- rhombohedral AlF3, Er atom occupying an Al lattice site (ErAl), Δμ_Er = 0 eV, Δμ_Al = 0 eV, relative to the elemental phases: r2SCAN with HSE06 band edges + a polaron self-interaction correction (remark: not converged with the cell's size; the guest's 4f shell is frozen; not checked against measurements) charge-state +1 formation energy (E_F at the VB maximum) -2.57 eV
- hydroxylated (101) face of α-cristobalite SiO2 with 4.9 OH nm⁻² present as single silanols, band of the antisymmetric Si-C stretch of CH3 bonded to Si (mixed with the rock of CH3 bonded to Si; one mode per cell) at the reacting site after the step O-H* + SiMe3(NMe2) → O-SiMe3* + HNMe2, 1.6 nm² supercell: DFT-PBEsol (remark: not checked against measurements; the product may have lower forms; less sure, as it couples to atoms that were held; rough, from few k-points) IR intensity per cell summed over both in-plane directions 120 km/mol
- bimolecular gas-phase exchange GaF3 + SiCl4 → GaClF2 + SiCl3F: CCSD(T)//ωB97X-D3(BJ) (remark: not checked against measurements; its basis overbinds saddles with such heavy atoms, so the barrier is probably too low) 298 K activation enthalpy for the singlet channel measured from the separated-reactant asymptote -7.6 kJ/mol
- single Al adatom on bare rutile TiO2(110): transition-state theory on PBEsol with r2SCAN+rVV10's prefactor (remark: the same calculation in r2SCAN+rVV10 missed its lab check on barriers; the adatom is metastable, as it's lower once it enters or rearranges the surface; depends on the slab's thickness) site-to-site jump frequency per path along the second-easiest direction at 25 °C 2.6e-20 s⁻¹, site-to-site jump frequency per path along the second-easiest direction at 100 °C 1.2e-13 s⁻¹, site-to-site jump frequency per path along the second-easiest direction at 250 °C 4.9e-06 s⁻¹, site-to-site jump frequency per path along the second-easiest direction at 400 °C 0.082 s⁻¹
- bare (100)-oriented germanium surface with asymmetric dimers in a primitive (2×2) pattern, C atom (in C6H18HfN3; bonded to 3 H and N; C-N 1.46 Å; one of 4 alike) of the adsorbed product of the step Hf(NMe2)3* → Hf(NMe2)2* + NMe2* (earlier: Hf(NMe2)4 dissociates at its bond to NMe2), adsorbed at a surface density of 0.78 × 10¹⁴ per cm²: PBEsol ΔSCF on r2SCAN+rVV10 geometries (remark: its lab check passed, but had no case like this; the product may have lower forms) C 1s core ionization energy (relative to the vacuum level of the surface with no adsorbate, calibrated using one experimental peak) 291.16 eV
- gaseous NO2, name: nitrogen dioxide: binary-encounter-Bethe (BEB) theory on G0W0 levels//ωB97X-D3(BJ) (remark: not checked against measurements) total electron-impact ionization cross section Q_ion(12 eV) 0.0167 Å², total electron-impact ionization cross section Q_ion(15 eV) 0.207 Å², total electron-impact ionization cross section Q_ion(20 eV) 0.766 Å², total electron-impact ionization cross section Q_ion(30 eV) 2.11 Å², total electron-impact ionization cross section Q_ion(50 eV) 3.56 Å², total electron-impact ionization cross section Q_ion(70 eV) 4.13 Å²
- wurtzite GaN (space group P63mc), Ru on Ga's site, charge +2, spin 1/2, about Cs symmetry, nucleus: Ga with 4 N at 1.92 to 2.07 Å, 3.19 Å from the atom with the most spin: DFT-HSE06 (remark: the isotropic part lacks core polarization) A_iso(⁶⁹Ga) 35.4 MHz, dipolar hyperfine coupling T(⁶⁹Ga) (A∥ = A_iso + 2T) 7.53 MHz
- pristine Ru(0001), band of the bend of CH bonded to two C and Ru (the 6th highest in wavenumber of 6 such; 2 modes per cell) at the reacting site before the step C5H5* + H* → CpH (earlier: CpH dissociates at a bond to H), 1.0 nm² supercell: rev-vdW-DF2 (remark: such values missed their lab check in r2SCAN+rVV10) mean harmonic wavenumber weighted by IR intensity 726 cm^-1
- tetragonal GeO2, Co atom occupying a Ge lattice site (CoGe), charge 0, spin 1/2, about D2h symmetry, nucleus: O with 3 Ge at 1.86 to 1.91 Å, 3.46 Å from the atom with the most spin, mean of 4 alike: DFT-HSE06 smallest-magnitude principal value of the ¹⁷O hyperfine tensor -0.10 MHz, intermediate-magnitude principal value of the ¹⁷O hyperfine tensor 0.28 MHz, principal component of A(¹⁷O) with the largest absolute value 0.89 MHz, core-polarisation term of the isotropic ¹⁷O HFCC 0.05 MHz
- InGaZnO4 (space group No. 10), N–Mg complex (NO–MgZn), cation-ordered structure, O site coordinated by 2 Ga + 2 Zn (mean distance 2.03 Å), total magnetic moment 1 μB for q = 0 and 0 μB for q = -1: DFT-r2SCAN (remark: the pair isn't bound at some charges; such energies were too low in their lab check) Franck-Condon photoionization energy for electron release from charge -1 1.55 eV, vertical emission energy for recombination of a valence band hole with the defect in charge state -1 0.25 eV
- bilayer of HfSSe (S-Hf-Se from the bottom) on HfSSe (Se-Hf-S from the bottom) sliding from AcB CaB to AcB AbC stacking, sites labeled bottom to top, uppercase for anions and lowercase for cations: DFT (LDA) (remark: the same calculation in r2SCAN+rVV10 missed its lab check) shear DW width (FK model) 4.92 nm
- sapphire (Al2O3), Mg–Ge complex (MgAl–GeAl), charge -1, spin 1/2, about C3 symmetry, nucleus: Mg with 6 O at 1.95 to 2.11 Å, part of the defect, 2.72 Å from the atom with the most spin: r2SCAN on HSE06 geometries (remark: this charge is never the stable one) magnesium-25 quadrupole coupling constant eQV_zz/h 5.48 MHz, atomic spin population (Voronoi partitioning) -0.001 electrons
- the reaction N2H4* + I* → NH2NH* + HI* on Mo(110) precovered with 5.3 I per nm², 1.12 nm² cell: r2SCAN+rVV10//rev-vdW-DF2 (remark: the same calculation in rev-vdW-DF2 missed its lab check on clean surfaces' barriers; the layer rearranges into a higher form than its reference, and a lower one may exist; the barrier may be too high, as the path starts above the reactants' lowest state) E_TS − E_IS, with the reactants adsorbed separately as the initial state 1.90 eV
- CoAl (space group Pm-3m), in shear on (110) along [1-11], other stresses relaxed: DFT-r2SCAN (remark: this method missed its lab check; run without spin, though a magnetic state lies lower at the highest stress) ideal shear strength τ_max (first peak of true stress vs. strain) 16.2 GPa, ratio of ideal shear strength to shear modulus 0.130
- bare GaAs(110), N atom (bonded to 2 H and N, and to Ga of the surface) of intact adsorbed N2H4, coverage 0.74 per nm²: r2SCAN ΔSCF on r2SCAN+rVV10 geometries (remark: its lab check passed, but had no case like this) N 1s core ionization energy (relative to the vacuum level of the surface with no adsorbate, calibrated using one experimental peak) 405.79 eV
- W45Si30N25 in amorphous form, prepared by the melt-quenching technique: LDA on PBEsol geometries (remark: its elements have begun to separate, so it may depend on the cell's size; a learned potential made the glass) g(E_F) 0.41 states/(eV atom)